| formula | space group | system | method | remark | result |
|---|---|---|---|---|---|
| full-Heusler Co$_2$FeAl | - | substitutional In impurity at the Co site ($\mathrm{In_{Co}}$), 1 in 16 | GGA-PBEsol | doubtful | mean density of states in a window of roughly ±0.4 eV centred on E$_F$ 0.605 states/eV per atom |
| Sr2Ni4Ga3Sn | C222 | - | mBEEF | - | mean density of states in a window of roughly ±0.4 eV centred on E$_F$ 0.551 states/eV per atom |
| MoCo2Al | P4/mmm | neutral Mo vacancy, 32-atom cell, from the pure elements | PET-OMat-S (machine-learned potential) | - | E$_{form}$ 3.03 eV |
| Pt$_2$Cu$_3$Al$_4$ | P2/m, #10 | - | HISS | - | mean density of states in a window of roughly ±0.4 eV centred on E$_F$ 0.264 states/eV per atom |
| HfZr$_2$SiC$_4$ | P3m1, #156 | - | r²SCAN | - | formation energy from the elements -0.28 eV/atom |
| BeZnTe2 | Pmc21 | - | r²SCAN | - | electron band mass 0.32 m₀ |
| Cd$_3$Se$_2$Te (010) | Imm2, #44 | 19.8 Å film | HISS | - | calculated smallest valence-to-conduction band gap at the same k-point 1.922 eV |
| Hf$_2$ZrS$_4$Se$_2$ | P$\bar{3}$m1, #164 | neutral missing Se atom ($\mathrm{v_{Se}}$), 36-atom cell | HSE06+D3(BJ) | doubtful: the moment doesn't fit the electron count, so bands are partly filled on this k-mesh | calculated largest energy gap near the Fermi level 0.242 eV; calculated gap between the highest occupied and lowest unoccupied levels 0.000 eV; net spin magnetization integrated over the cell 1.5 μ_B; highest spin magnetic moment among all atomic sites 0.203 μ_B |
| NiCuZnAl | P4mm, #99 | - | WC | - | mean density of states in a window of roughly ±0.4 eV centred on E$_F$ 0.349 states/eV per atom |
| B$_5$SbAs$_4$ | R3m, #160 | neutral missing As atom ($\mathrm{v_{As}}$) (site 2 of 4), 30-atom cell, from the pure elements | SevenNet-l3i5+D3(BJ) (machine-learned potential) | - | E$_{form}$ 3.85 eV |
| Ni3Cu | R-3m | (11-20) surface, 3.7 Å film | PBEsol+SOC | - | mean density of states in a window of roughly ±0.2 eV centred on E$_F$ 1.488 states/eV per atom; highest spin magnetic moment among all atomic sites 0.771 μ_B; largest magnitude of the atomic orbital moment μ$_L$ 0.058 μ_B |
| GaBP$_2$ | Pm, #6 | neutral Ga self-interstitial ($\mathrm{Ga_{i}}$), 24-atom cell | r²SCAN | - | maximum host-atom displacement Δr$_{max}$ 1.379 angstrom |
| Pd$_5$AuIn$_2$ | I4/mmm, #139 | neutral missing Pd atom ($\mathrm{v_{Pd}}$) (next to 2 Au, 4 In and 6 Pd), 32-atom cell | GGA-PBEsol | - | mean density of states in a window of roughly ±0.4 eV centred on E$_F$ 0.497 states/eV per atom |
| Ta$_2$RuNiSi$_2$ (11$\bar{2}$0) | R3m, #160 | 4.1 Å film | GGA-PBEsol | - | WF 4.21 eV |
| Al$_8$Ge | I4/mmm, #139 | substitutional Zn impurity at the Al site ($\mathrm{Zn_{Al}}$) (next to 11 Al and 1 Ge), 1 in 24 | rMS-RPBEl | - | mean density of states in a window of roughly ±0.4 eV centred on E$_F$ 0.425 states/eV per atom |
| WCo | R-3m | (11-20) surface, 6.7 Å film | CHGNet 0.3.0 (machine-learned potential) | - | surface energy γ 2.17 J/m² |
| AlB$_2$N$_3$ | - | two-dimensional (2D) nanosheet | HSE | - | calculated largest energy gap near the Fermi level 4.878 eV; calculated gap between the highest occupied and lowest unoccupied levels 4.878 eV |
| FeTi$_2$Si$_2$ | C2/m, #12 | - | r²SCAN | - | average distance from Fe to its 4 nearest neighbors 2.236 angstrom |
| ZrTi$_5$C$_6$ | C2/m, #12 | - | PET-MAD-S 1.6 (machine-learned potential) | - | V/N 10.7 Å³ per atom |
| Ti4Co7Ge6 | Im-3m | Zn substituting for Ge, 1 in 12 | GGA-PBEsol | - | energy of substitution 0.97 eV |
| Sc$_9$ZrAl$_2$ | P4/mmm, #123 | substitutional Ge impurity at the Al site ($\mathrm{Ge_{Al}}$), 1 in 4 | HSE | - | mean density of states in a window of roughly ±0.4 eV centred on E$_F$ 0.972 states/eV per atom |
| Mg4PdAl | - | (100) film, about 10 Å thick, with In for the outermost Mg | rev-vdW-DF2 | - | WF 4.18 eV |
| β-ditantalum nitride (11$\bar{2}$0) | - | 7.9 Å film | r²SCAN+SOC | - | WF 3.94 eV |
| Rb2RhF6 | P-3m1 | Sr substituting for Rb, 1 in 6 | r²SCAN | - | cell length a 5.829 angstrom; lattice parameter c 4.702 angstrom; mean distance between the dopant and its 12 nearest neighbours 2.797 angstrom; volume change per atom -4.443 % |